Calculated properties

Compound & Space group & System & Theory & Near-Fermi-level density of states (DOS, window half-width ≈ 0.2 eV) [states/eV per atom] \\
\hline
NbSe₂ & - & two-dimensional crystal & GFN1-xTB (tight binding) & 1.607 \\
Nb2CSi & Pmmn & - & PBEsol & 0.592 \\